First-principles data

r²SCAN+rVV10 gives a bilayer of MoSSe (S-Mo-Se from the bottom) on MoSSe (Se-Mo-S from the bottom) sliding from AbA BcB to AbA CaC stacking (at +2% biaxial strain, sites lettered from the bottom, anions in capitals) (remark: not checked against measurements) an activation energy per unit area for layer sliding of 1.811 meV/Å^2, a critical shear stress for interlayer sliding of 479 MPa, a 2D elastic coefficient C11 for an individual layer of 114.5 N/m and a 2D elastic coefficient C12 for an individual layer of 28.1 N/m. r²SCAN+rVV10 predicts that a bilayer of SnSSe (Se-Sn-S from the bottom) on SnSSe (S-Sn-Se from the bottom) sliding from AbC AcB to AbC BaC stacking (stacking written from the bottom layer up, anion sites capitalized) (remark: not checked against measurements) has an activation energy per unit area for layer sliding of 1.395 meV/Å^2, a critical shear stress for interlayer sliding of 329 MPa, a 2D elastic coefficient C11 for an individual layer of 76.1 N/m and a 2D elastic coefficient C12 for an individual layer of 18.9 N/m.